HSEsol gives a nanosheet of ZrSnS2Te2 in Pm, #6 (2-layer stack) a calculated band gap of 0.00 eV.

N12-SX predicts that a nanosheet of RhPoAt in C2/m, #12 (1 layer thick) has a calculated band gap of 1.37 eV.

r2SCAN+SOC gives Au5Ag2 in C2/c, #15 a calculated band gap of 0.00 eV.

HISS gives a nanosheet of SnGeS2Se2 in P2_1/m, #11 (2-layer stack) a calculated band gap of 1.36 eV.

HSE06+D3 gives a nanosheet of Hf2S3Se in P2_1/m, #11 (3-layer stack) a calculated band gap of 1.62 eV.

r²SCAN gives Na3Ca2BiO6(001) surface in Fddd, #70 (film 14.9 angstroms in thickness) a calculated band gap of 2.05 eV.

HSE gives a (100) film of Mn2AlSi (about 8 Å thick (on the ordered crystal's own axes)) a calculated band gap of 0.00 eV.

MS0 predicts that Ba2Ga6SiGe in Amm2, #38 has a calculated band gap of 0.00 eV.